Computed values

| compound | symmetry | system | theory | remark | closest atom–atom distance [Å] |
|---|---|---|---|---|---|
| aluminum gallium arsenide AlGa$_{5}$As$_{6}$ | Cm, monoclinic | - | GGA-PBE | - | 2.483 |
| intermetallic Cu$_{4}$Al$_{3}$ | C2/m, monoclinic | - | GGA-PBEsol | - | 2.496 |
| PtGeO$_{3}$ | Cc, monoclinic | - | GGA-PBEsol | - | 1.896 |
| ordered Sn$_{0.5}$Si$_{0.5}$O$_{2}$ (110) | C222$_{1}$, orthorhombic | 10.2 Å film | GGA-PBEsol | doubtful | 1.600 |
| ordered Sc$_{0.5}$In$_{0.25}$Ga$_{0.25}$N | P2$_{1}$/m, monoclinic | - | GGA-PBEsol | - | 2.141 |
| GeSn2N4 | P21/m | - | GGA-PBEsol | - | 1.832 |
| ordered Cd$_{0.6}$Hg$_{0.2}$Zn$_{0.2}$Te | Cm, monoclinic | - | GGA-PBEsol | - | 2.632 |
| monoclinic gallium(III) oxide | - | - | GGA-PBEsol | - | 1.840 |
| Na3Li3Cl4I2 | P2/m | - | GGA-PBEsol | - | 2.609 |
| BiSbSeTe$_{2}$ | Cm, monoclinic | - | GGA-PBE | - | 2.785 |
| ordered W$_{0.5}$Mo$_{0.5}$InAs | C2/m, monoclinic | - | GGA-PBEsol | - | 2.651 |
| gallium aluminum sulfide GaAlS$_{3}$ | C2/m, monoclinic | - | r²SCAN | - | 2.245 |
| Nb2Cr2CN | P21/m | (010) surface, 6.1 Å film | GGA-PBEsol | doubtful: a missing or small moment may come from starting with too little spin, or none | 1.884 |
| titanium orthosilicate (TiSiO$_{4}$) | P2$_{1}$, monoclinic | - | GGA-PBEsol | - | 1.625 |
| InGa3As3Sb | Cm | - | GGA-PBEsol | - | 2.418 |
| monoclinic Y2O3 | C2/m | - | GGA-PBEsol | - | 2.174 |
| AlInGa4P4As2 | Cm | - | GGA-PBEsol | - | 2.341 |
| intermetallic NiCu | C2/m, monoclinic | - | GGA-PBE | - | 2.471 |
| ordered In$_{0.4}$Ga$_{0.4}$Al$_{0.2}$P | Cm, monoclinic | - | GGA-PBEsol | - | 2.342 |
| wolframite-type manganese molybdate | P2/c, monoclinic | - | GGA-PBE | not the ground state | 1.807 |
| Hf2GaSi | Pmn21 | (100) surface, 7.4 Å film | GGA-PBEsol | doubtful | 2.460 |
| CsGaS$_{2}$-mC16 | - | - | GGA-PBE | - | 2.325 |
| ZnSnPAs | Cc | - | GGA-PBE | - | 2.393 |
| intermetallic Fe$_{2}$Ni$_{3}$Al$_{5}$ | C2/m, monoclinic | - | GGA-PBEsol | - | 2.425 |